Computed values

| formula | case | method | remark | result |
|---|---|---|---|---|
| Sc-doped In₂O₃ (Ia-3, 9.5×10²⁰ cm⁻³, 3.12% of In sites substituted) | periodic array of neutral dopants, site beside 6 O, at the undoped r2SCAN lattice, site symmetry 2, no spin-orbit coupling | TASK on r2SCAN geometries | the same calculation in HSE06 missed its lab check; another form is close in energy, and other methods may prefer it | calculated doping-induced band gap change between the host-like band edges 0.096 eV |
| bare C54-TiSi2(001) | reaction MoCl5 → MoCl4* + Cl* at a full inhibitor layer of acetylacetone (enol) (bound by Hacac → C5H7O2* + H*; 2.6 per nm²), less one molecule per cell,, 1.57 nm² cell | optB88-vdW//r2SCAN+rVV10 | not checked against measurements; other bonds change too; the inhibitors move aside, over an unknown barrier; the slab has a lower form | reaction energy from the separated reactants to the adsorbed products -5.76 eV |
| an adatom of Br on free-standing monolayer 2H-WSe2 | - | r2SCAN+rVV10 | not checked against measurements | neutral defect formation energy relative to bulk Br 0.65 eV |
| porous organosilicate glass (SiCOH) with two methyl groups to three Si (modelled as Si27C18O45H54) | one H2O molecule | r2SCAN+rVV10 | this method missed its lab check on average over such films; the glass is a bond-switching model; in some cells one of the path's saddles is unconfirmed, so the barrier may be too low, or a lower path may be missing | gas permeation barrier, taken as the maximum insertion energy along the easiest path through the glass with respect to the free gas (median of 5 supercells) -0.26 eV; ZPE-corrected E_a for permeation (energy maximum on the lowest-barrier route through the amorphous solid, relative to the free gaseous permeant, median of 5 cells) -0.21 eV; 5-cell median of the bottleneck energy on the easiest diffusion path through the glass, relative to the most stable site 0.22 eV; ZPE-corrected diffusion barrier (highest point on the lowest-barrier path through the glass, relative to the most stable site, median of 5 cells) 0.20 eV |
| β-Si₃N₄ | vanadium substituting for Si, charge -1, 2 unpaired electrons, no free-carrier scattering, 1e20 defects/cm³, averaged over directions | r2SCAN + T-matrix and Boltzmann transport | this method missed its lab check on dopants that give free carriers; the defect's scattering is probably a little low; leaves out scattering by the defect's spin or reorientation; this method makes the pure crystal's conductivity far too high | 300 K thermal resistivity rise due to defects 7.0 m K/kW |
| a-InGaZnO₄ | O atom (neighbours Ga at 1.93 Å (which has 3 O), In at 2.18 Å (6 O), In at 2.18 Å (5 O), In at 2.23 Å (4 O); 2.77 Å from the defect) at an O vacancy holding one H (charge 0; as H on metal; the missing O was bonded to 2 In and 1 Ga; nearest metals Ga at 2.1 Å, Ga at 2.3 Å, In at 2.5 Å, In at 2.7 Å and In at 3.4 Å) | LAK on r2SCAN geometries | not checked against measurements; a learned potential made the glass; it may ionize in a larger cell; this form is never the stable one in HSE06 | ¹⁷O isotropic hfcc -87.0 MHz; principal ¹⁷O hyperfine coupling constant of smallest magnitude -80.0 MHz; principal value of A(¹⁷O) with the second-largest magnitude -80.0 MHz; largest-magnitude principal component of the oxygen-17 hyperfine interaction -101 MHz |
| SiMe3(NEt2) adsorbed on Si0.5Ge0.5(100)-(2×1), with one H on each dimer atom | coverage 0.82 per nm², intact | r2SCAN+rVV10 | not checked against measurements; one random arrangement of the alloy | adsorbate binding energy E_b (more negative = stronger binding) -0.57 eV |
| pseudomorphic Ta on Pt(110) | - | PBEsol | the same calculation in r2SCAN+rVV10 missed its lab check on wetting | incremental formation energy per atom of layer 1 vs. unstrained bulk metal (negative values indicate wetting) -0.78 eV; formation energy per atom of monolayer 2 relative to the unstrained bulk metal 0.32 eV; formation energy per atom of monolayer 3 relative to the unstrained bulk metal -0.03 eV; formation energy of the first monolayer per unit area, from the bulk metal and the bare substrate -1.15 J m-2; binding energy per atom of the first monolayer relative to free atoms (positive = bound) 9.71 eV; ΔE_bury per atom (first ML beneath one substrate layer) -1.33 eV |
| Na/In co-substituted wurtzite ZnO with cation-site fractions of 4.17% Na and 4.17% In | stress-free, one quasi-random Zn44Na2In2O48 cell | LDA | not checked against measurements | a-axis length 3.216 Å; unit-cell parameter c 5.173 Å |
| sandwich of non-crystalline SiO₂ between molybdenum (110) slabs enriched in oxygen by 1.8 atoms per nm² | model's only O atom bonded to one Mo and one Si in the amorphous SiO2 in a stack | PBEsol on r2SCAN geometries | atoms' shifts narrowly missed their lab check; one small model of the interface; the stack has a lower, rebuilt form; the shift's zero is unsure by a few tenths of an eV | initial-state O 1s binding-energy shift (relative to the mean line 3 to 5.5 Å from the metal in the amorphous SiO2) -0.30 eV |
| wurtzite Al0.67Sc0.33N with Y on 12.5% of the cation sites | stress-free, one quasi-random Al26Sc16Y6N48 cell | r2SCAN | the same calculation in r2SCAN+rVV10 missed its lab check | piezoelectric coupling coefficient k_t^2 22.9 % |
| amorphous Ta2O5 with 4.7 OH per nm² | tricarbonyl(trimethylenemethane)ruthenium adsorbed on a full inhibitor layer of (dimethylamino)trimethylsilane (bound by SiMe3(NMe2) + H* → SiC3H9* + C2H7N; 3.9 per nm²), 1.27 nm² cell | r2SCAN+rVV10 | not checked against measurements; one patch of a glass that a learned potential made; the slab has a lower form | molecular ΔE_ads (negative for binding) -0.54 eV |